DFT results

When a (001) film of chromium monoboride (roughly 7 angstroms thick) is calculated with PBEsol (remark: doubtful), the work function is 4.57 eV. When NiPtK4 (R-3m) is calculated with PET-OMat-S (machine-learned potential), the bulk modulus is 11 GPa. Experiment gives GaAs (F-43m) an electron affinity of 4.07 eV (p-type). We ran PBEsol on 2H-gallium arsenide(11-20) surface (8.0-Å-thick slab) and found that its electron affinity is 3.83 eV. We ran PBE on a (100) film of PtNi (slab thickness ca. 9 Å, Miller indices {111} in the underlying cubic lattice, Ru substitution at the outermost Pt positions) and found that its density of states within about 0.2 eV of the Fermi level is 1.665 states/eV per atom, its spin polarisation near the Fermi level is -24.28 % and its largest spin moment on one atom is 0.847 μB. We ran GFN1-xTB (tight binding) on a neutral Mo interstitial in Mo3ReS6Se2 (Cm) (24-atom cell) (remark: doubtful: the cells may differ in a second way, such as a distortion that only some of them made, so their differences needn't come from the stated change) and found that its density of states within about 0.4 eV of the Fermi level is 0.525 states/eV per atom. We ran PBEsol on the (100) surface of CoNiCu (I4mm) (4.9 Å film) and found that its density of states within about 0.2 eV of the Fermi level is 1.303 states/eV per atom, its spin polarisation near the Fermi level is -69.95 % and its largest spin moment on one atom is 1.852 μB. When a sheet of BiSbSe3 (R3m) (3 monolayers) is calculated with r2SCAN+D3(BJ), the mean distance to the nearest neighbour is 2.856 Å, the height between the outermost atoms is 26.40 Å and the mean spacing of the layers is 9.738 Å. We ran optB88-vdW on a sheet of HfSSe (P21/m) (2 layers) and found that its electron affinity is 5.27 eV. We ran PET-MAD-S 1.6 (machine-learned potential) on a neutral missing Si atom (VSi) (next to 2 Ge and 2 Si) in GeSi3 (C2/m) (supercell of 32 atoms, under germanium-rich conditions) and found that its formation energy is 3.57 eV. We ran PET-OMAD-S (machine-learned potential) on InAl5P3As3 (Pm) and found that its longitudinal speed of sound in a polycrystal is 5.843 km/s, its transverse speed of sound in a polycrystal is 3.199 km/s and its elastic Debye temperature is 376.7 K. We ran PBEsol on Zn5Se4Te(11-20) surface (R3m) (8.0-Å-thick slab) (remark: doubtful: it includes the strain energy of another functional's geometry) and found that its surface energy is 0.41 J/m2. We ran LDA on MnCdSSe (R3m) (remark: not the ground state; doubtful) and found that its density of states within about 0.2 eV of the Fermi level is 0.145 states/eV per atom and its spin polarisation near the Fermi level is 59.79 %.